According to DFT (PBEsol), the (010) surface of CoMnS3 [P21/m] (6.5 Å film) (remark: doubtful) has a net magnetic moment of 0.05 μB per atom. According to DFT (PBEsol), CuCo2As2O8 [#2] has a net magnetic moment of 0.54 μB per atom. According to PBEsol+SOC, a (110) slab of intermetallic MnRuNiGa [#216] (4.1 Å film) has a net magnetic moment of 0.93 μB per atom. At the DFT-LDA level, a 2D form of CrSeI [#59] (3 layers) shows a net magnetic moment of 1.00 μB per atom.